First-principles data

According to DFT (PBEsol), Bi$_{2}$AlGa [Fdd2] has a reflectance R at λ = 589 nm of 40.00 %, a real part of the complex refractive index at 589 nm of 3.542, an imaginary part of the refractive index at 589 nm of 1.728, a real part of the complex refractive index at 193 nm of 0.671 and an imaginary part of the refractive index at 193 nm of 1.997. According to r²SCAN+D3(BJ), α-KrF$_{2}$ [I4/mmm] (at 4 GPa) (remark: doubtful) has a directionally averaged hole effective mass (harmonic mean) of 2.054 m_0. At the DFT (PBEsol) level, In$_{6}$AgCuNi$_{4}$ [P2/m] shows a volume per atom of 17.8 Å³ per atom. At the SevenNet-l3i5 (machine-learned potential) level, Sr2BiAsO2Te3 [Cm] shows a lowest optical phonon frequency at Γ (imaginary shown as negative) of 40.51 1/cm.